Crystal & Space group & Method & Remark & Result \\
\hline
Ca2PO3N & Pnma, orthorhombic & G0W0 with the Bethe-Salpeter equation (from r²SCAN) & - & theoretical E_g^opt (G0W0+BSE) 5.98 eV; G0W0-BSE energy of the first direct exciton 5.98 eV; theoretical exciton binding energy included in the optical gap 0.59 eV \\
BiAlO3 & Cm, monoclinic & G0W0 with the Wannier-Mott model (from r²SCAN) & estimated for the indirect exciton, with the direct one at 3.99 eV, and with the binding by the Wannier-Mott model & theoretical E_g^opt (G0W0+BSE) 3.43 eV \\
YInCl4 & P2/c, monoclinic & G0W0 with the Bethe-Salpeter equation (from r²SCAN) & estimated for the indirect exciton, with the direct one at 5.05 eV & theoretical E_g^opt (G0W0+BSE) 4.91 eV \\
CaInBr3 & Cmcm, orthorhombic & G0W0 with the Bethe-Salpeter equation (from r²SCAN) & estimated for the indirect exciton, with the direct one at 4.78 eV & theoretical E_g^opt (G0W0+BSE) 4.49 eV \\
K4CdZnS4 & I222, orthorhombic & G0W0 with the Bethe-Salpeter equation (from r²SCAN) & - & theoretical E_g^opt (G0W0+BSE) 3.91 eV; G0W0-BSE energy of the first direct exciton 3.91 eV; theoretical exciton binding energy included in the optical gap 0.36 eV \\
BaCaAsH & P-6m2, hexagonal & G0W0 with the Wannier-Mott model (from r²SCAN) & with the Wannier-Mott model standing in for that equation & theoretical E_g^opt (G0W0+BSE) 2.25 eV \\
ZrSnCl6 & P-31c, trigonal & G0W0 with the Bethe-Salpeter equation (from r²SCAN) & - & theoretical E_g^opt (G0W0+BSE) 3.62 eV; G0W0-BSE energy of the first direct exciton 3.65 eV; theoretical exciton binding energy included in the optical gap 1.10 eV \\
CdSnSeBr2 & Cmcm, orthorhombic & G0W0 with the Wannier-Mott model (from r²SCAN) & with the Wannier-Mott model standing in for that equation, estimated for the indirect exciton, with the direct one at 3.14 eV & theoretical E_g^opt (G0W0+BSE) 3.02 eV \\